Computed values

DFT-LDA run on Tl6SiGeF14 in #65 (remark: doubtful: it includes the strain energy of another functional's geometry) finished: formation energy per atom = -2.4 eV per atom
r²SCAN run on Li2TaNbO6 in #5 finished: formation energy per atom = -2.9 eV per atom
r²SCAN run on NaLiGe2Ta2O10 in #5 (remark: doubtful: it includes the strain energy of another functional's geometry) finished: formation energy per atom = -2.5 eV per atom
GGA-PBE run on Li3Al2GaO6 in #12 finished: formation energy per atom = -2.6 eV per atom
GGA-PBE run on Cu3Au-type HfRh3 finished: formation energy per atom = -0.7 eV per atom
GGA-PBE run on BeGeAs2 in I-42d finished: formation energy per atom = -0.2 eV per atom
SevenNet-l3i5+D3(BJ) (machine-learned potential) run on InGaSe2 in P63mc, sheet, 1 layer finished: formation energy per atom = -0.4 eV per atom
PBE+D3(BJ) run on Bi2InSbTe3Se3 in #8 finished: formation energy per atom = -0.3 eV per atom
PBE+D4 run on Li3Ag in #225 (remark: doubtful: it includes the strain energy of another functional's geometry) finished: formation energy per atom = -0.1 eV per atom
PBEsol+D3(BJ) run on GaS in #166 (remark: doubtful: it includes the strain energy of another functional's geometry) finished: formation energy per atom = -0.7 eV per atom; vs experimental value: GaS (P63/mmc): formation enthalpy = -209.2 kJ/mol (298.15 K)
vdW-DF-cx run on Hf2Zr2TiWN6 in #5 finished: formation energy per atom = -1.9 eV per atom
GGA-PBEsol run on Rb2SiF6 in #225 (remark: doubtful: it includes the strain energy of another functional's geometry) finished: formation energy per atom = -3.2 eV per atom; vs experimental value: formation enthalpy = -2838 kJ/mol (single crystal, 298 K)
MACE-MPA-0 (machine-learned potential) run on TaAsO5 in C2/c (remark: doubtful: it relaxed to a cell whose proportions differ from the given one's by over 8%) finished: formation energy per atom = -2.2 eV per atom
MACE-MPA-0+D3(BJ) (machine-learned potential) run on NaAg3C2O6 in #164 finished: formation energy per atom = -1.1 eV per atom
PET-MAD-S 1.6 (machine-learned potential) run on MgPb in #51 (remark: doubtful) finished: formation energy per atom = -0.1 eV per atom
PET-MAD-S 1.6 (machine-learned potential) run on ordered In0.6Al0.4P in #160 finished: formation energy per atom = -0.5 eV per atom
PBE+D3(BJ) run on ordered HfSe1.5Te0.5 in #8 finished: formation energy per atom = -1.2 eV per atom
PET-OMat-S (machine-learned potential) run on AlInB4N3P3 in Cm finished: formation energy per atom = -0.2 eV per atom
GGA-PBEsol run on Mg2CdZnO4 in #123 finished: formation energy per atom = -1.9 eV per atom
MACE-MPA-0+D3(BJ) (machine-learned potential) run on CdZn5S4Te2 in Cm finished: formation energy per atom = -0.6 eV per atom
GGA-PBE run on Sn2Si3C4Ge in P3m1 finished: formation energy per atom = 0.5 eV per atom
r²SCAN run on MoSn2 in #180 finished: formation energy per atom = 0.2 eV per atom
DFT-LDA run on cristobalite-like BPO4 finished: formation energy per atom = -2.6 eV per atom
GGA-PBE run on TaWSi4 in #65 finished: formation energy per atom = -0.3 eV per atom